Te2SeSO8 (Cm, No. 8), under uniaxial strain of +0.5% in the [010] direction by TASK -> hole effective mass (harmonic mean over directions) 3.559 m₀
Al3PSeS2 (Cm, No. 8) by r²SCAN+rVV10 (remark: doubtful) -> hole effective mass (harmonic mean over directions) 0.956 m₀
Mg2YSbO6 (R3), +1.2% shear strain between [0001] and [1-100] by PBEsol (remark: doubtful) -> hole effective mass (harmonic mean over directions) 3.376 m₀
ScSeCl7 (P1, No. 1), fixed AlSeCl7 cell by SG4 (remark: doubtful) -> hole effective mass (harmonic mean over directions) 6.884 m₀
RbAlP (C2/m), +0.8% uniaxial strain along [010] by r2SCAN -> hole effective mass (harmonic mean over directions) 0.475 m₀, energy relative to the unstrained structure 0.341 meV/atom, uniaxial stress (+ tensile, − compressive) 0.540 GPa
C10H6Cl2N2S2 (P-1, No. 2) by rVV10 (remark: doubtful) -> hole effective mass (harmonic mean over directions) 6.330 m₀
Pb5Ba3O8 (I4mm, No. 107) by r2SCAN -> hole effective mass (harmonic mean over directions) 1.894 m₀, median of the optical transition energies 5.434 eV
Al2Cd2Te4Se (P-3m1, No. 164) by MS-PBEl -> hole effective mass (harmonic mean over directions) 0.547 m₀
Ga2Te5 (C2/c) by r²SCAN+rVV10 -> hole effective mass (harmonic mean over directions) 0.327 m₀
ScAu2AsSe4 (I-4, No. 82) by PBEsol -> hole effective mass (harmonic mean over directions) 0.602 m₀
AlGaSe3 (Cmc2_1, No. 36), -1.2% (010) biaxial strain by rev-vdW-DF2 -> hole effective mass (harmonic mean over directions) 1.394 m₀, energy relative to the unstrained structure 3.081 meV/atom, average in-plane normal stress (+ tensile, − compressive) -1.734 GPa
HgCu2SiS2Se2 (Fmm2, No. 42) by PBEsol+D3 -> hole effective mass (harmonic mean over directions) 0.327 m₀
Cs2CoSeSF (Cm), -1% uniaxial strain along [11-20] by r²SCAN+rVV10 (remark: doubtful) -> hole effective mass (harmonic mean over directions) 3.165 m₀
MoBiN3 (Ama2, No. 40), under uniaxial strain of -2% in the [100] direction by PBEsol -> hole effective mass (harmonic mean over directions) 0.433 m₀, energy relative to the unstrained structure 3.983 meV/atom, uniaxial stress (+ tensile, − compressive) -4.100 GPa
C3H5AuClN (P2_1/m, No. 11) by rVV10 -> hole effective mass (harmonic mean over directions) 3.311 m₀, arithmetic mean of the Voigt and Reuss shear moduli 4.43 GPa, E_Hill 11.95 GPa, Poisson's ratio νH in the Hill approximation 0.348
Ga6PAs5 (C2), +3% uniaxial strain along [100] by MVS -> hole effective mass (harmonic mean over directions) 0.216 m₀
CdPb3SSe3 (Imm2, No. 44) by mTASK -> hole effective mass (harmonic mean over directions) 0.255 m₀
C10H10Br4N2Pt (C2/m, No. 12) by r²SCAN+D3(BJ) (remark: doubtful) -> hole effective mass (harmonic mean over directions) 3.146 m₀
Ba2AgCuTe2F2 (P-4m2) by r2SCAN -> hole effective mass (harmonic mean over directions) 0.584 m₀
AgRbC2N2 (R-3m, No. 166) by PBEsol -> hole effective mass (harmonic mean over directions) 3.502 m₀, arithmetic mean of the Voigt and Reuss shear moduli 1.90 GPa, E_Hill 5.37 GPa, second-order elastic constant C11 9.71 GPa, second-order elastic constant C12 5.21 GPa
bcc argon by HSE06+D3 (remark: doubtful) -> hole effective mass (harmonic mean over directions) 3.514 m₀
Sc2Sr2O5 (P4/mmm, No. 123) by PBEsol+U+SOC (remark: doubtful) -> hole effective mass (harmonic mean over directions) 1.139 m₀
Cd5BeTe6 (P3m1, No. 156) by TASK -> hole effective mass (harmonic mean over directions) 0.357 m₀
ZnS (zinc(II) sulfide) (P3m1, No. 156), +2% (10-10) biaxial strain by LDA -> hole effective mass (harmonic mean over directions) 0.394 m₀; vs lab value: unstrained ZnS (phase not stated): hole mass 0.58 m_e